Computed values

Task: estimate the r2SCAN+rVV10 result for the Ag₂HgSnTe₂Se₂ (100) surface (space group C2, No. 5) (top layer half a plane of Ag, then Te).
Answer: calculated Eg,surf 0.12 eV

Task: estimate the r2SCAN result for the (101) surface of LiScF4 (space group I41/a) (ending in F over Li).
Answer: calculated Eg,surf 6.37 eV

Q: What does r2SCAN+rVV10 give for the (10-10) surface of RhTe6Br3 (space group R-3c) (ending in Br over Te, Te, Te and RhBr)?
A: The calculated Eg,surf is 1.30 eV.

Q: What does r2SCAN+U give for the (10-11) surface of ilmenite-type MnGeO3 (space group R-3) (ending in O over Ge)?
A: The calculated Eg,surf is 2.41 eV.

Task: estimate the r2SCAN result for the Cu₃VTe₂Se₂ (110) surface (space group Cmm2, No. 35) (top layer half a plane of Cu, then Te).
Answer: calculated Eg,surf 0.56 eV

Q: What does r2SCAN give for the RhSnS (100) surface (space group P2₁/c, No. 14) (top layer S, then Rh)?
A: The calculated Eg,surf is 0.00 eV.

Task: estimate the r2SCAN result for the Ba₂InGaO₅ (011) surface (space group Imma, No. 74) (top layer half a plane of In, then O).
Answer: calculated Eg,surf 1.44 eV

Q: What does r2SCAN give for the (110) surface of Ca2V2O7 (space group P-1) (ending in 2 O over Ca)?
A: The calculated Eg,surf is 2.70 eV.

Q: What does r2SCAN+U give for the 2H delafossite silver cobalt oxide (101̄0) surface (top layer AgO₂, then 2 Co)?
A: The calculated Eg,surf is 1.08 eV.

Q: What does r2SCAN give for the Cu₂SiSe₂S (100) surface (space group Cmc2₁, No. 36) (top layer Se, then Cu)?
A: The calculated Eg,surf is 1.11 eV.

Task: estimate the r2SCAN result for the PbBiVO₅ (110) surface (space group C2/m, No. 12) (top layer Bi, then O).
Answer: calculated Eg,surf 2.82 eV

Task: estimate the r2SCAN+rVV10 result for the C₆H₁₂Ga₄O₁₈P₆ (010) surface (space group P1̄, No. 2) (top layer Ga, then O).
Answer: calculated Eg,surf 4.31 eV